DFT results

HSE06 hybrid DFT run on PbSe0.489S0.511 (Fm-3m), random alloy finished: calculated band gap bowing parameter = -0.02 eV
HSE06 hybrid DFT run on zinc-blende Si0.5Ge0.5, substitutional P impurity at the Si site complexed with a vacant Ge site (P_Si–Va_Ge), an ordered alloy (remark: P_Si–v_Ge(0) can rearrange into a lower defect; P_Si–v_Ge(-1) can rearrange into a lower defect) finished: trap level E_t − E_v (−/0) = 0.38 eV, trap depth E_c − E_t (−/0) = 0.71 eV
r²SCAN+rVV10 with HSE06 band edges run on ordered Mg0.5Cd0.5Te (P-4m2), substitutional F impurity at the Te site (F_Te) finished: trap level E_t − E_v (−/+) = 1.50 eV, trap depth E_c − E_t (−/+) = 0.86 eV
HSE06 hybrid DFT run on InGaZnO4 (P2/m), substitutional N impurity at the O site complexed with a vacant Zn site (N_O–Va_Zn), an ordered alloy (remark: N_O–v_Zn(+2) can rearrange into a lower defect; the host may rearrange around N_O–v_Zn(+2); the host may rearrange around N_O–v_Zn(+1); N_O–v_Zn can rearrange into a lower defect) finished: trap level E_t − E_v (+/2+) = 1.92 eV, trap depth E_c − E_t (+/2+) = 1.06 eV
r²SCAN+rVV10 run on Ba2ScInS5(1 0 0) surface (Cmc2_1), terminated by Ba2ScInS5 over Ba2ScInS5 finished: outward displacement of the outermost Ba atoms relative to the slab centre = -0.06 Å, outward displacement of the outermost Sc atoms relative to the slab centre = -0.66 Å, outward displacement of the outermost In atoms relative to the slab centre = -0.28 Å
r2SCAN meta-GGA run on Sc5Ag4Si6(1 0 0) surface (Immm), terminated by Sc5Ag4Si6 over Sc5Ag4Si6 finished: direction-averaged surface stress (tensile positive) = 1.0 N/m
r²SCAN with HSE06 band edges run on Rb3AuGe4 (Pmmn), interstitial H, in the growth that favours it most (remark: further charges may be stable) finished: defect formation enthalpy with the Fermi energy at midgap = 1.33 eV
r²SCAN+rVV10 with HSE06 band edges run on P2N6H10S (P2_1/c), substitutional Br impurity at the S site (Br_S) finished: E_ZPL (electron capture, initial charge 0) = 2.61 eV, d_FC (electron capture, initial charge state 0) = 1.49 eV, average vibrational quantum for electron capture by a centre of charge 0 = 81 meV, classical electron capture barrier for charge state 0 = 0.21 eV, PL peak position for radiative electron capture by the 0 charge state = 1.11 eV, emission bandwidth at 300 K for electron capture by a center of charge 0 = 0.86 eV